crystal; symmetry; functional; orientationally averaged effective hole mass (harmonic average) [m0]; mixing energy relative to CdZn3O4 and MgZn3O4 in the Pm structure [meV atom⁻¹]
Cd1 Mg1 O8 Zn6; Cm, #8; DFT (r2SCAN); 0.760; 3.587